Calculated properties

tetragonal YLuNi2Sb2 in P-4m2 by r²SCAN+rVV10 → V/N 20.4 Å^3/atom
monoclinic MgRuGe2O6 in C2/m by r2SCAN meta-GGA → incompressibility 116 GPa